Task: estimate the BEEF-vdW on rescaled rev-vdW-DF2 geometries result for substitutional Ni replacing one Si atom in the outermost plane of the Si-terminated C49-TiSi2(021) surface (lattice parameters a < c < b, relaxed Ni sits off-site) (remark: the same calculation in rev-vdW-DF2 missed its lab check on pure metals; the real surface would probably be partly covered by its own adatoms).
Answer: substitution energy relative to bulk Si and ferromagnetic bulk Ni 0.43 eV

Task: estimate the BEEF-vdW on rescaled rev-vdW-DF2 geometries result for Mg in place of one Ti atom 0.2 Å below the Si/Ti-terminated Ti5Si3(0001) surface (remark: the same calculation in rev-vdW-DF2 missed its lab check on pure metals).
Answer: reaction energy ΔE for host + Mg(s) → Mg-substituted host + Ti(s) 0.31 eV and seg. energy (ref. like site at depth 5.1 Å, negative favors this site) -1.08 eV

Task: estimate the rev-vdW-DF2 result for the Ga_Ni defect 0.1 Å beneath the Ni/Si-terminated (010) surface of NiSi (Ga relaxes to an off-site position, axes chosen so that b < a < c) (remark: this method missed its lab check on pure metals).
Answer: substitution energy ΔE_sub (Ga source: GaH3 gas minus 3/2 H2, Ni sink: bulk ferromagnetic Ni) -1.15 eV and seg. energy (ref. like site at depth 5.0 Å, negative favors this site) -2.10 eV

Q: What does BEEF-vdW on rescaled rev-vdW-DF2 geometries give for substitutional Ni at the Ti site 0.8 Å below the Si/Ti-terminated TiSi(210) surface (cell axes ordered b < c < a) (remark: the same calculation in rev-vdW-DF2 missed its lab check on pure metals)?
A: The substitution energy relative to bulk Ti and ferromagnetic bulk Ni is 1.38 eV and the seg. energy (ref. like site at depth 5.1 Å, negative favors this site) is -0.71 eV.

Q: What does RPBE on r2SCAN geometries give for Si substituting for Ta in amorphous Ni50Ta50 (site average) (remark: not checked against measurements; a learned potential made the glass; only 2 sites gave a value)?
A: The substitutional formation energy referenced to bulk Si and bulk Ta is -0.94 eV.

Q: What does r2SCAN+rVV10 on rescaled rev-vdW-DF2 geometries give for one H atom filling a single Zr vacancy 4.6 Å beneath the Si-terminated (021) facet of ZrSi2 (axes c < a < b, H sits at the side of the vacancy, whose formation is included) (remark: the same calculation in rev-vdW-DF2 missed its lab check on pure metals)?
A: The E_subst(H_Zr) relative to ½ H2(g) and Zr(s) is 4.75 eV.

Task: estimate the r2SCAN+rVV10 on rescaled rev-vdW-DF2 geometries result for Zr in place of one Mo atom 2.3 Å below the Mo/Si-terminated tetragonal MoSi2(110) surface (remark: the same calculation in rev-vdW-DF2 missed its lab check on pure metals).
Answer: reaction energy ΔE for host + Zr(s) → Zr-substituted host + Mo(s) 1.08 eV and seg. energy (ref. like site at depth 4.6 Å, negative favors this site) -0.15 eV

Task: estimate the rev-vdW-DF2 result for Hf substituting for one Ru atom in the top layer of the Al/Ru-terminated RuAl(110) surface (remark: this method missed its lab check on pure metals).
Answer: reaction energy ΔE for host + Hf(s) → Hf-substituted host + Ru(s) -0.68 eV and seg. energy (ref. like site at depth 4.2 Å, negative favors this site) -0.89 eV

Task: estimate the RPBE on rescaled rev-vdW-DF2 geometries result for H-doped stepped Ru(10-15) (one substitutional dopant in the top plane) (H against the vacancy wall, formation of the vacancy counted) (remark: the same calculation in rev-vdW-DF2 missed its lab check on pure metals).
Answer: E_subst(H_Ru) relative to ½ H2(g) and Ru(s) 0.15 eV and seg. energy (ref. like site at depth 3.9 Å, negative favors this site) -2.31 eV

Task: estimate the rev-vdW-DF2 result for Pd in place of one Si atom 0.4 Å below the Si-terminated TaSi2(10-12) surface (remark: this method missed its lab check on pure metals).
Answer: reaction energy ΔE for host + Pd(s) → Pd-substituted host + Si(s) 0.58 eV and seg. energy (ref. like site at depth 4.2 Å, negative favors this site) -0.61 eV

Q: What does BEEF-vdW on rescaled rev-vdW-DF2 geometries give for one Hf atom filling a single Si vacancy 0.4 Å beneath the Sc-terminated (010) facet of ScSi (axes c < a < b) (remark: the same calculation in rev-vdW-DF2 missed its lab check on pure metals; run without spin, though it may be magnetic)?
A: The reaction energy ΔE for host + Hf(s) → Hf-substituted host + Si(s) is 3.24 eV.